Sc2SSe2 [Immm] / HSE06 hybrid DFT / calculated band gap 1.25 eV
half-Heusler CoNbSb / MS2 / calculated band gap 0.00 eV
In4Te3N [Pm-3m] / MS-B86bl / calculated band gap 0.00 eV
Sc2HfCu2 [P-3m1] / SCAN / calculated band gap 0.00 eV
Sr2RuGa [R3m], +1.5% biaxial strain in the (0001) plane, other dimensions held / M06-SX / calculated band gap 0.00 eV
L12 Ti3Al [Pm-3m] / r²SCAN-L / calculated band gap 0.00 eV [expt.: Ti3Al (P63/mmc): band gap 0 eV (metallic, no gap)]
AlInGa2S4Se2 [P1], under uniaxial strain of +0.8% in the [010] direction / DD-RSH-CAM / calculated band gap 2.10 eV
Mn2NiAl3 [P4/mmm] / HSE06 hybrid DFT / calculated band gap 0.00 eV
Cu7Al [Fm-3m] / HSE06 hybrid DFT / calculated band gap 0.00 eV
Ba2SnSbO6 [Fm-3m] / HSE06 hybrid DFT / calculated band gap 0.00 eV
CaSc2ZrO6 [R3], +1.2% shear, axes [11-20] and [0001] / GLLB-SC / calculated band gap 7.68 eV
Sc3RhAl3Si2 [P-62m] / optB88-vdW / calculated band gap 0.00 eV
Hf3S5Te [P3m1] / rVV10 / calculated band gap 0.00 eV
Ag2PdS2 [Cmc21] / HSEsol / calculated band gap 1.02 eV
stannic oxide [Pbca], +1% equibiaxial strain in (001) / CAM-B3LYP (remark: doubtful: this method may have relaxed the cell to another structure than the given one) / calculated band gap 5.38 eV [expt.: unstrained SnO2 (P42/mnm): band gap 3.5 eV (approximate)]
GaAl4PAs4 [Imm2], under 6 GPa / PBE0 / calculated band gap 2.64 eV